DFT results

When the Mg_Si defect in silicon (charge -1, spin 1/2, about C3v symmetry, nucleus: Si with 4 Si at 2.35 to 2.36 Å, 5.77 Å from the atom with the most spin, mean of 3 alike) is calculated with DD-PBE0 on HSE06 geometries (remark: the isotropic part lacks core polarization), the isotropic hyperfine interaction with the ²⁹Si nucleus is -8.47 MHz and the anisotropic part b of the silicon-29 hyperfine interaction (where A∥ = a + 2b) is -2.09 MHz.